Calculated properties

a-SiO₂ (4.1 OH/nm²), band of the N-C stretch of CH3 bonded to N (mixed with the C-C stretch of CH3 bonded to C; the lower in wavenumber of 2 such; 2 modes per cell) at the reacting site before the step O-H* + O-Hf(NEtMe)3* → (O)2Hf(NEtMe)2* + HNEtMe (earlier: Hf(NEtMe)4 binds at O-H and loses NEtMe as HNEtMe), 1.5 nm² cell by r2SCAN+rVV10 (remark: such values missed their lab check in r2SCAN+rVV10; one small patch, and a learned potential made the glass) => harmonic wavenumber (intensity-weighted mean) 1009 cm-1
diamond cubic elemental silicon (space group No. 227), pair made of the O interstitial and a substitutional Te dopant (Oᵢ–Te_Si), charge 0, Cs symmetry, local vibrational mode: the 2nd highest of 2, mostly of atoms other than the defect's O by RPBE at r2SCAN's lattice => harmonic wavenumber (64-site cell, one k-point) 621 cm-1
β-phase Si₃N₄ (0001) surface with areal densities of 6.0 NH₂/nm² and 6.0 NH/nm², band of the umbrella of CH3 bonded to N (3 modes per cell) at the reacting site after the step N-H* + Hf(NEtMe)4 → N-Hf(NEtMe)3* + HNEtMe, 1.5 nm² cell by rev-vdW-DF2 (remark: such values missed their lab check in r2SCAN+rVV10; the product may have lower forms) => harmonic wavenumber (intensity-weighted mean) 1394 cm-1
alpha-aluminum(III) oxide, pair made of a Ga substitutional on Al and a C substitutional on Al (Ga_Al–C_Al), charge +1, C1 symmetry, local vibrational mode: the 3rd highest of 3, mostly of atoms other than the defect's C by HSE06 at r2SCAN's lattice (remark: its lab check passed, but had no case like this) => harmonic wavenumber 1078 cm-1